amorphous InGaZnO4, O atom (bonded to 3 Ga at 1.86 to 1.88 Å), defect-free, quenched sample 5 | LAK on r2SCAN geometries (remark: such values missed their lab check; a learned potential made the glass) | quadrupole coupling C_Q of ¹⁷O: 5.31 MHz